DFT-HSE06 run on orthorhombic Ge₃C(010) slab [No. 44], film thickness 11.8 Å (remark: doubtful) finished: D(E) averaged from about 0.2 eV below to about 0.2 eV above EF = 0.282 states/eV per atom
DFT-r2SCAN run on Ni2Sn3 [R-3c], (0001) surface, 10.9 Å film finished: D(E) averaged from about 0.2 eV below to about 0.2 eV above EF = 0.596 states/eV per atom
r2SCAN+D3(BJ)-ATM run on tetragonal MoW₂Ta(110) slab [No. 99], film thickness 6.7 Å finished: D(E) averaged from about 0.2 eV below to about 0.2 eV above EF = 0.930 states/eV per atom
DFT-r2SCAN run on tetragonal RhTi₂(110) slab [No. 139], film thickness 4.3 Å finished: D(E) averaged from about 0.2 eV below to about 0.2 eV above EF = 1.337 states/eV per atom
DFT-HSE06 run on tetragonal ScCaSe₂(100) slab [No. 129], film thickness 4.0 Å finished: D(E) averaged from about 0.2 eV below to about 0.2 eV above EF = 0.324 states/eV per atom
DFT-HSE06 run on cubic IrMnCrSi [No. 216] (remark: doubtful) finished: D(E) averaged from about 0.2 eV below to about 0.2 eV above EF = 0.360 states/eV per atom, spin polarization around the Fermi energy = 71.05 %, max. atomic spin moment ms = 3.899 Bohr magnetons
r2SCAN+SOC run on AuZn2Ga [P4/mmm], (110) surface, 4.9 Å film finished: D(E) averaged from about 0.2 eV below to about 0.2 eV above EF = 0.294 states/eV per atom
DFT-PBEsol run on monoclinic Y₅LaAs₆(010) slab [No. 12], film thickness 6.2 Å finished: D(E) averaged from about 0.2 eV below to about 0.2 eV above EF = 0.525 states/eV per atom
DFT (LDA) run on orthorhombic In₂Te [No. 63] finished: D(E) averaged from about 0.2 eV below to about 0.2 eV above EF = 0.424 states/eV per atom
DFT-r2SCAN run on tetragonal InCu₂Sc₂(101) slab [No. 127], film thickness 12.3 Å finished: D(E) averaged from about 0.2 eV below to about 0.2 eV above EF = 0.746 states/eV per atom
DFT-PBEsol run on orthorhombic CoZrGe(010) slab [No. 62], film thickness 7.8 Å finished: D(E) averaged from about 0.2 eV below to about 0.2 eV above EF = 0.877 states/eV per atom
TM run on monoclinic Ba₆PN₂(010) slab [No. 12], film thickness 4.1 Å finished: D(E) averaged from about 0.2 eV below to about 0.2 eV above EF = 0.531 states/eV per atom
PBEsol+SOC run on tetragonal UGeTe [No. 139] (remark: doubtful) finished: D(E) averaged from about 0.2 eV below to about 0.2 eV above EF = 1.791 states/eV per atom, max. atomic spin moment ms = 1.283 Bohr magnetons, largest magnitude of the atomic orbital moment μL = 2.043 Bohr magnetons [experiment: ordered moment = 1.5 μB (UGeTe type, for U)]
r2SCAN+rVV10 run on NiGe [P4/nmm] finished: D(E) averaged from about 0.2 eV below to about 0.2 eV above EF = 0.291 states/eV per atom, average electron speed at the Fermi level = 6.392 10⁵ m/s
DFT-PBEsol run on rhombohedral Ni₂Se₃(10-11) slab [No. 167], film thickness 5.0 Å finished: D(E) averaged from about 0.2 eV below to about 0.2 eV above EF = 0.732 states/eV per atom
DFT-PBEsol run on tetragonal FeNi₃(100) slab [No. 129], film thickness 7.3 Å finished: D(E) averaged from about 0.2 eV below to about 0.2 eV above EF = 1.389 states/eV per atom, spin polarization around the Fermi energy = -72.89 %, max. atomic spin moment ms = 2.847 Bohr magnetons
DFT-PBEsol run on rhombohedral InZrSeS(11-20) slab [No. 160], film thickness 3.6 Å finished: D(E) averaged from about 0.2 eV below to about 0.2 eV above EF = 0.425 states/eV per atom
r2SCAN+SOC run on hexagonal PdScSi(11-20) slab [No. 187], film thickness 6.3 Å (remark: doubtful: the cells may differ in a second way, such as a distortion that only some of them made, so their differences needn't come from the stated change) finished: D(E) averaged from about 0.2 eV below to about 0.2 eV above EF = 0.519 states/eV per atom
DFT-PBEsol run on orthorhombic BiSn₂Ag(001) slab [No. 63], film thickness 4.3 Å finished: D(E) averaged from about 0.2 eV below to about 0.2 eV above EF = 0.455 states/eV per atom
WC run on C14 Laves phase ScTc2 [P63/mmc], (10-10) surface, 9.0 Å film finished: D(E) averaged from about 0.2 eV below to about 0.2 eV above EF = 0.875 states/eV per atom
DFT-HSE06 run on L21 SnPd₂Ti(110) slab, film thickness 4.5 Å finished: D(E) averaged from about 0.2 eV below to about 0.2 eV above EF = 0.511 states/eV per atom
DFT-PBEsol run on monoclinic Sn₂Ni₂Sr₂N(010) slab [No. 12], film thickness 4.2 Å finished: D(E) averaged from about 0.2 eV below to about 0.2 eV above EF = 0.687 states/eV per atom
DFT-PBEsol run on rhombohedral Zn₂Cu₂PdTi₂(10-11) slab [No. 166], film thickness 10.8 Å finished: D(E) averaged from about 0.2 eV below to about 0.2 eV above EF = 0.801 states/eV per atom, max. atomic spin moment ms = 0.467 Bohr magnetons
HISS run on BaRh2In [R-3m], (11-20) surface, 11.5 Å film finished: D(E) averaged from about 0.2 eV below to about 0.2 eV above EF = 0.351 states/eV per atom
DFT-PBEsol run on Ti2In [Cmcm], (001) surface, 12.0 Å film finished: D(E) averaged from about 0.2 eV below to about 0.2 eV above EF = 1.492 states/eV per atom
DFT-HSE06 run on TaSnSe2 [P-6m2], (11-20) surface, 6.8 Å film finished: D(E) averaged from about 0.2 eV below to about 0.2 eV above EF = 0.280 states/eV per atom
DFT-r2SCAN run on tetragonal AlCu₂Zr₅(100) slab [No. 139], film thickness 10.7 Å finished: D(E) averaged from about 0.2 eV below to about 0.2 eV above EF = 0.992 states/eV per atom
DFT-r2SCAN run on pyrite-type rhodium dioxide(110) slab, film thickness 5.1 Å finished: D(E) averaged from about 0.2 eV below to about 0.2 eV above EF = 0.385 states/eV per atom
DFT-PBEsol run on Ga₃Ba, (10-11)-oriented film, ~7 Å thick finished: D(E) averaged from about 0.2 eV below to about 0.2 eV above EF = 0.660 states/eV per atom
DFT (LDA) run on ZnZr₂Mg₂, (001)-oriented film, ~10 Å thick, indexed on the ordered crystal's axes, outermost Mg replaced by In finished: D(E) averaged from about 0.2 eV below to about 0.2 eV above EF = 1.122 states/eV per atom
v2-sregTM run on tetragonal Sn₃In(100) slab [No. 139], film thickness 9.3 Å finished: D(E) averaged from about 0.2 eV below to about 0.2 eV above EF = 0.552 states/eV per atom
WC run on tetragonal Zr₄Mg₅(101) slab [No. 139], film thickness 7.6 Å finished: D(E) averaged from about 0.2 eV below to about 0.2 eV above EF = 1.113 states/eV per atom